First-principles data

r²SCAN gives Pd on Ga's site in wurtzite GaN (P63mc) (in its lowest form at each charge) (remark: not checked against measurements) a relaxation volume of the defect with charge -1, electron chemical potential at the VBM of 6.5 Å³, a ΔV_rel (q = -1, E_F = E_C) of 0.8 Å³, a linear strain dependence of the formation energy under in-plane biaxial tension on (001), defect charge -1, Fermi level pinned at the valence band edge of -113 meV/%, a lowest slope of formation energy vs. tensile strain among defect orientations, uniaxial stress along [100], charge -1, Fermi level at the valence band maximum of -51 meV/% and a max. dE_f/dε over orientations (uniaxial stress ∥ [100], tensile ε > 0, q = -1, E_F = E_VBM) of -32 meV/%.